hydroxylated α-Al2O3(0001), with 15.3 bridging OH per nm², gain peak (mostly the rock of CH3 bonded to C) in the infrared difference spectrum (after less before, reacting groups only, field normal to the surface, 20 cm-1 line width) of the step O-H* + Hf(MeCp)2Me(OMe) → O-Hf(MeCp)2(OMe)* + CH4, 1.4 nm² cell by r2SCAN+rVV10 (remark: such values missed their lab check in r2SCAN+rVV10; the product may have lower forms) => harmonic wavenumber 1035 cm-1